Simulation summary

Crystal; Symmetry; Case; Method; Remark; Isotropic ⁷⁵As hyperfine coupling a [MHz]; Axial ⁷⁵As hyperfine coupling b (A∥ = a + 2b) [MHz]
zinc blende GaAs; F4̄3m; oxygen-tellurium pair (O_As–Te_As), charge +1, spin 1/2, about C1 symmetry, nucleus: As with 4 Ga at 2.42 to 2.46 Å, 2.46 Å from the atom with the most spin; DD-PBE0 on HSE06 geometries; "this charge is never the stable one; the isotropic part lacks core polarization"; 57.7; 15.3